Calculated properties

r²SCAN+U predicts that FeF3 (space group P63/mcm) has an E_f of -2.38 eV/atom. Experimentally, FeF3 (R-3c) has a formation enthalpy of -1042.3 kJ/mol (298 K).

HSE06 hybrid DFT predicts that MgVS2 (space group No. 166) has a largest atomic magnetic moment of 2.45 μB, a saturation magnetization of 0.00 T and an energetic preference for ferromagnetism over the lowest-lying alternative ordering of -83 meV per magnetic atom.

r2SCAN meta-GGA predicts that Ni2PtAl3 (space group No. 164) has a mean atomic volume of 12.7 Å³ per atom.

PBEsol, harmonic gives Rb2ThBr6 (space group No. 225) a lowest non-acoustic phonon frequency at Γ using the PBEsol functional (negative values denote imaginary modes) of -28 cm-1, a GGA-PBEsol frequency of the top Gamma-point phonon excluding the LO shift of 192 cm-1, a minimum phonon wavenumber over wave vectors that double the unit cell (DFT-PBEsol, negative when imaginary) of -28 cm-1, a largest imaginary phonon frequency from PBEsol (shown as negative, 0 if none) of -28 cm-1 and a maximum lattice vibrational frequency at the PBEsol level of 213 cm-1.

HSE06 hybrid DFT gives Mg2Cd2SeS3 (space group No. 26) a calculated minimum vertical gap between the valence and conduction bands of 2.54 eV.

r²SCAN+U predicts that LiAgV2Cl6 (space group No. 146) has a density of 3.37 g cm⁻³.

r2SCAN meta-GGA gives Pd2Au2Sn5Bi3 (space group No. 1) (non-spin-polarized) an E_f of -0.11 eV/atom.

HSE06 hybrid DFT gives AgSbTe2 (space group No. 166) a calculated bandgap energy of 0.00 eV. Experiment gives AgSbTe2 (rocksalt, Fm-3m) a band gap of 0.01 eV.